Computed values

compound, case, functional, remark, result
bare (10-10) β-Si3N4, "surface N atom (bonded to H and 2 Si; donating an H bond to N; level with the adsorbate-free surface's top heavy atom) beside reacted Hf(NMe2)4 (split into C6H17HfN3 (on N and Si), H (on N) and C2H6N (on Si)), coverage 0.76 × 10¹⁴ cm⁻²", r2SCAN on r2SCAN+rVV10 geometries, other products may be lower, atoms-in-molecules (AIM) charge on N in the ground state -2.05 e; Bader charge of N with the core hole (hole charge included) -1.59 e
"aminated monoclinic HfO2(001) (bridging NH2: 3.8 nm⁻², bridging OH: 3.8 nm⁻²)", "N atom (in C8H25N4Sn; bonded to H, 2 C and Sn; donating an H bond to O) of reacted Sn(NMe2)4 (turned into C8H25N4Sn (with H from the slab, on Hf and N)), coverage 0.95 × 10¹⁴ cm⁻²", r2SCAN on r2SCAN+rVV10 geometries, "the surface is metastable, as it has a lower form; other products may be lower", atoms-in-molecules (AIM) charge on N in the ground state -1.25 e; Bader charge of N with the core hole (hole charge included) -1.23 e; change in adsorbate Bader electron population from the ground state to the core-hole state (overestimates electron transfer) 0.17
amorphous InGaZnO4 with 6.9 OH per nm², "N atom (in C2H7NSi; bonded to 2 C and Si; accepting an H bond from O) of the adsorbed product of the step O-H* + O-SiH(NMe2)2* → (O)2SiH(NMe2)* + HNMe2 (earlier: SiH(NMe2)3 binds at O-H and loses NMe2 as HNMe2), coverage 0.86 per nm²", r2SCAN on r2SCAN+rVV10 geometries, "one small patch, and a learned potential made the glass; the surface is metastable, as it has a lower form; the product may have lower forms", atoms-in-molecules (AIM) charge on N in the ground state -1.52 e; Bader charge of N with the core hole (hole charge included) -1.33 e; change in adsorbate Bader electron population from the ground state to the core-hole state (overestimates electron transfer) 0.18
bare (10-10) face of GaN, "surface N atom (bonded to 3 Ga, and to Mo of the adsorbate; 0.1 Å above the adsorbate-free surface's top heavy atom) beside intact adsorbed MoF6, coverage 1.01 × 10¹⁴ cm⁻²", r2SCAN on r2SCAN+rVV10 geometries, -, atoms-in-molecules (AIM) charge on N in the ground state -1.39 e